compound & symmetry & system & functional & remark & result \\
\hline
W2IrCu & Pmm2 & - & PBEsol & - & electronic density of states near the Fermi level (within about 0.2 eV) 0.644 states/eV per atom; average vF 4.004 10⁵ m/s; modulus of rigidity (Hill average) 121.5 GPa; Hill-averaged Young's modulus 322.1 GPa; free-carrier plasma energy averaged over all directions 4.962 eV; ρ × λ (directional average) 9.733 10⁻¹⁶ Ω m² \\
Cu2RhAg & P3m1 & on the lattice of Ru2RhAg & PBEsol & - & electronic density of states near the Fermi level (within about 0.2 eV) 0.781 states/eV per atom; average vF 3.888 10⁵ m/s; free-carrier plasma energy averaged over all directions 6.269 eV; intraband plasma energy for polarisation parallel to the basal plane 6.822 eV; Drude plasma energy ħω_p along the c axis 4.983 eV; ρ × λ (directional average) 8.320 10⁻¹⁶ Ω m² \\
HfRh2In & Fm-3m & - & PBEsol & - & electronic density of states near the Fermi level (within about 0.2 eV) 0.838 states/eV per atom; average vF 3.405 10⁵ m/s; C11 173.1 GPa; C12 205.6 GPa; C44 91.99 GPa \\
SrAl4 & I4/mmm & - & WC & doubtful & electronic density of states near the Fermi level (within about 0.2 eV) 0.241 states/eV per atom \\